DFT results

4-atom rhenium cluster on the (110) surface of tungsten, lowest total energy among the structures sampled, no cluster-surface reaction
functional: RPBE
remark: the same calculation in r2SCAN+rVV10 missed its lab check
island binding energy per atom with respect to well-separated adatoms (> 0 if bound): 0.08 eV
single-atom removal energy, referenced to an isolated adatom on the surface: 0.25 eV
formation energy per atom relative to the bulk metal: 0.72 eV
cluster binding energy per atom with respect to atoms in vacuum (> 0 if bound): 6.33 eV
E_frag (2 + 2 atoms, fragments adsorbed): 0.68 eV

amorphous In-Ga-Zn oxide (In:Ga:Zn = 2:1:3), In atom (bonded to 5 O; 3.90 Å from the defect) at an O vacancy holding one H (charge +1; as H on metal; the missing O was bonded to 1 In, 2 Ga and 1 Zn; nearest metals Ga at 1.8 Å, Zn at 2.0 Å, Ga at 2.3 Å, In at 2.6 Å and In at 3.3 Å)
functional: r²SCAN
remark: such values missed their lab check, which had only other elements; a learned potential made the glass
¹¹⁵In NMR quadrupolar coupling parameter C_Q: 280 MHz
η_Q: 0.48

isolated Cl⁰–Cd⁰ atom pair, pair energy minus the sum of the isolated-atom energies, lowest state found
functional: scalar-relativistic LDA
remark: not checked against measurements
interaction energy ΔE_int at 0.25 Å: 8614.0 eV
interaction energy ΔE_int at 0.3 Å: 5742.7 eV
interaction energy ΔE_int at 0.35 Å: 3948.9 eV
interaction energy ΔE_int at 0.4 Å: 2758.7 eV
interaction energy ΔE_int at 0.5 Å: 1470.7 eV
interaction energy ΔE_int at 0.6 Å: 859.4 eV

aqueous-phase reaction of H3PO4 with SiH2(SiH3)2 to form P(O)(OH)2(OSiH(SiH3)2) and H2, pure water as a continuum only, non-dissociated solutes at 1 mol/L
functional: PBE0-D3(BJ)/SMD//B3LYP-D4
remark: checked against only a few measurements
Gibbs free energy of reaction at 25 °C: -32.2 kJ/mol

dissociative ionization of gaseous SbHCl into SbCl + H⁺ + 2 e⁻ by electron impact
functional: CCSD(T)//ωB97X-D3(BJ)
remark: not checked against measurements
E_th (thermochemical, 0 K): 16.08 eV

the gas-phase ion-pair formation e⁻ + Ni(NH3) → Ni⁻ + NH3⁺ + e⁻
functional: B2GP-PLYP-D3(BJ)//ωB97X-D3(BJ)
remark: not checked against measurements; a ground state's spin is unsure
E_th (thermochemical, 0 K): 9.72 eV

reaction CO* → C* + O* on Mo/Si-terminated tetragonal MoSi2(110)
functional: RPBE//rev-vdW-DF2
remark: not checked against measurements
Δ_rE for separately adsorbed species: 0.07 eV

gold (Au) in Fm-3m, hafnium on the gold sublattice at the γ_us configuration for (111) slip by 1/6[11-2]
functional: r²SCAN
remark: not checked against measurements
E_seg at the site nearest the fault plane, negative for binding: 0.068 eV
segregation energy at the lowest-energy site near the fault (negative = bound): -0.006 eV
change in fault energy per 1% of sites, estimated for a dilute random solid solution: 4.1 mJ/m²

(100) surface of Si0.5Ge0.5 in the 2×1 reconstruction with one H at each end of every dimer, etch step (*Ge)(*GeH)(*Si)SiF + HF(g) + H2O(g) → (*GeH)(*Si)SiF2 + *GeH + H2O(g) (HF breaking the Si-Ge back bond, with H2O as the proton's relay), reactant geometry at Si: r(Si–F) = 1.61, r(Si–Si) = 2.36, r(Si–Ge) = 2.39 and 2.46 Å, scissile bond 2.39 Å, A_cell = 1.22 nm²
functional: r2SCAN+rVV10
remark: one random arrangement of the alloy
newly formed Si–F bond distance in the product state: 1.60 Å
newly formed Ge–H bond distance in the product state: 1.54 Å

gas-phase dissociative ionization e⁻ + AlMe2(CH2Ph) → AlMe2 + CH2Ph⁺ + 2 e⁻
functional: ωB97M-V//ωB97X-D3(BJ)
remark: not checked against measurements
E_th (thermochemical, 0 K): 10.31 eV

lutetium nickel borocarbide (LuNi2B2C) in I4/mmm, after r2SCAN structural relaxation
functional: LAK
mean Fermi velocity v_F: 4.55 ×10⁵ m/s

the reaction SiBr3I* → SiBr2I* + Br* on Si-terminated C54-TiSi2(111)
functional: rev-vdW-DF2
length of the breaking Br-Si bond in the transition state: 2.46 Å
imaginary frequency of the transition state (magnitude, rigid slab): 55 1/cm
q_ads(TS), net Bader charge: -0.34 e
E_ZPE(TS) − E_ZPE(IS): -0.02 eV